YSi2TaO8 (I-4m2), ε = +2% along [100], all other strain components zero / DFT (PBE) / total energy per atom referenced to zero strain 4.575 meV atom⁻¹ / uniaxial normal stress (compression negative) 6.676 GPa
18R-ZnS (R3m), +1.5% biaxial strain in the (0001) plane / Stillinger-Weber (force field) / total energy per atom referenced to zero strain 2.566 meV atom⁻¹ / mean in-plane stress (negative in compression) 1.379 GPa